First-principles data

monoclinic ZrO2(001) after fluorination, with 7.5 bridging F per nm², recoil ejection of ZrF from the surface, kick along the outward surface normal applied to ZrF as a unit, bridging ligands included, 4 Zr-O, 1 Zr-F and 1 F-Zr surface bonds, Zr 1.14 Å beneath the topmost atom, 1.07 nm² supercell, T = 0 K
functional: r²SCAN molecular dynamics
remark: not checked against measurements
estimated final outward KE of escaped ZrF2O following a recoil of 12.88 eV: 0.74 eV
estimated final outward KE of escaped ZrF2O following a recoil of 16.85 eV: 4.39 eV
estimated final outward KE of escaped ZrF2O following a recoil of 28.08 eV: 13.22 eV